{"formula": "wurtzite AlN", "sg": "P63mc", "case": "Ga on Al's site next to Y on Al's site, charge +1, spin 1/2, about C1 symmetry, nucleus: N with 4 Al at 1.85 to 1.91 Å, 2.79 Å from the atom with the most spin", "xc": "HSE06", "¹⁴N Fermi contact hyperfine constant [MHz]": 2.87, "axial part b of the ¹⁴N hyperfine interaction (A∥ = a_iso + 2b) [MHz]": 3.77, "e²Qq/h (¹⁴N) [MHz]": 0.22, "η_EFG": 0.43, "spin density integrated over the atom's Voronoi cell [electrons]": 0.066, "N_s↑ − N_s↓ in the atom's PAW sphere [electrons]": 0.002}
{"formula": "h-BN", "sg": "P63/mmc", "case": "Be on B's site next to a vacancy of B, at the measured lattice, charge -1, spin 1/2, about C1 symmetry, nucleus: N with 1 B at 1.44 Å, 1 N at 1.59 Å and 1 Be at 1.75 Å, 2.66 Å from the atom with the most spin", "xc": "DD-PBE0 on HSE06 geometries", "¹⁴N Fermi contact hyperfine constant [MHz]": 15.4, "axial part b of the ¹⁴N hyperfine interaction (A∥ = a_iso + 2b) [MHz]": 1.99, "e²Qq/h (¹⁴N) [MHz]": 7.02, "spin density integrated over the atom's Voronoi cell [electrons]": 0.036}
{"formula": "GaN", "case": "pair made of Ga-site B and the F interstitial, charge 0, spin 1/2, about Cs symmetry, nucleus: N with 4 Ga at 1.90 to 1.96 Å, 2.63 Å from the atom with the most spin, mean of 2 alike", "xc": "DD-PBE0 on HSE06 geometries", "¹⁴N Fermi contact hyperfine constant [MHz]": 7.30, "axial part b of the ¹⁴N hyperfine interaction (A∥ = a_iso + 2b) [MHz]": 1.85, "e²Qq/h (¹⁴N) [MHz]": -0.76, "spin density integrated over the atom's Voronoi cell [electrons]": 0.031}